GGA-PBE gives a (110)-oriented film of Li-Ag compound LiAg (approx. thickness 13 Å, Ti instead of the outermost Li) (remark: doubtful) a density of states within about 0.2 eV of the Fermi level of 0.760 states/eV per atom. r²SCAN predicts that Cu1 Ga1 O4 Si1 (Cc, monoclinic) has a calculated widest gap near the Fermi level of 0.941 eV and a calculated gap between filled and empty levels of 0.941 eV. rVV10 predicts that SnGe$_3$I$_8$ (R$\bar{3}$m, rhombohedral) has an elastic constant C44 of 6.14 GPa, a highest zone-centre vibration of the computed cell of 155.1 cm⁻¹, an energy of mixing from GeI2 and SnI2 in the R-3m structure of 5.783 meV/atom and a Poisson's ratio (Hill average) of 0.301. GGA-PBEsol gives the (100) facet of anhydrite II (CaSO$_4$) (film 7.0 angstroms in thickness) an electron affinity of 1.76 eV. r²SCAN+D4 gives a 2D slab of Hg$_2$AsI (R3m, rhombohedral) (number of layers: 1) a formation energy of -0.11 eV per atom. HSE06@PBE predicts that rutile-type SiO$_2$(001) (film 8.1 angstroms in thickness) has an ionization energy of 8.27 eV. As measured, SiO2 (amorphous) has an ionisation energy of 9.4 eV. GGA-PBE predicts that Si$_4$C$_3$Ge(010) (Cm, monoclinic) (film 8.1 angstroms in thickness) has an ionization energy of 4.77 eV. GGA-PBE predicts that the (110) facet of Zn-Pb compound ZnPb (Pm$\bar{3}$m, cubic) (film 12.9 angstroms in thickness) has a work function of 3.82 eV. GGA-PBEsol gives NbSiC$_2$(11$\bar{2}$0) (R3m, rhombohedral) (film 9.6 angstroms in thickness) a density of states within about 0.2 eV of the Fermi level of 0.326 states/eV per atom. GGA-PBEsol gives L10 CoPt(110) (P4/mmm, tetragonal) (film 5.6 angstroms in thickness) a magnetic moment of 1.24 μB per atom. r²SCAN gives a neutral vacant Si site in SiGe$_7$ (P$\bar{4}$2m, tetragonal) (biaxially strained by -1.5% in the (001) plane, supercell of 32 atoms, germanium-rich) (remark: doubtful: it includes the strain energy of another functional's geometry) a formation energy of 3.21 eV. GGA-PBEsol predicts that the (11$\bar{2}$0) facet of MgZnSe$_2$ (magnesium zinc selenide) (R3m, rhombohedral) (film 12.2 angstroms in thickness) has an electron affinity of 3.85 eV. PET-OMat-S (machine-learned potential) predicts that Hf$_2$TiSiO$_8$ (I$\bar{4}$m2, tetragonal) has a volume of 11.7 Å³ per atom. SevenNet-l3i5 (machine-learned potential) gives a P dopant on a Te site (next to 3 Ge and 3 Sn) in Sn$_2$GeSeTe$_2$ (P3m1, trigonal) (substituted fraction x = 1/8) a substitution energy of 0.48 eV. WC gives the (100) surface of PtNiSi2 (Pmn21) (7.0 Å film) (remark: doubtful: it includes the strain energy of another functional's geometry) a surface energy of 1.84 J/m². GGA-PBE gives tetragonal Fe$_2$As a density of states within about 0.2 eV of the Fermi level of 0.921 states/eV per atom, a spin polarisation near the Fermi level of -71.22 % and a largest spin moment on one atom of 2.499 μB. In experiments on it, the ordered moment is 1.28 μB (for Fe, 290 K, Fe I site).